DFT results

At the PET-MAD-S 1.6 (machine-learned potential) level, Br₇CuRb₂ [I4/mmm] (remark: without LO-TO splitting) shows a top optical phonon of 298 cm⁻¹.